r2SCAN+rVV10 predicts that a single Mo adatom on Ag(111) under 3% of biaxial compression has a nearest-neighbour distance to Ag at the saddle point for the most facile hop of 2.77 Å, a height above the topmost atom of the clean surface at the saddle point of the lowest-barrier hop of 2.25 Å, a Bader charge at the saddle point of the lowest-barrier hop of 0.38 e and a size of the adatom's Hirshfeld spin moment at the activated state of the easiest hop of 4.67 μB.
DFT-PBEsol gives an individual copper adatom on a two-monolayer pseudomorphic silver film on Pt(111) (remark: the added element's arrangement is assumed) a nearest-neighbour distance to Ag at the saddle point for the most facile hop of 2.46 Å, a height above the topmost atom of the clean surface at the saddle point of the lowest-barrier hop of 1.88 Å, a Bader charge at the saddle point of the lowest-barrier hop of 0.09 e and a size of the adatom's Hirshfeld spin moment at the activated state of the easiest hop of 0.00 μB.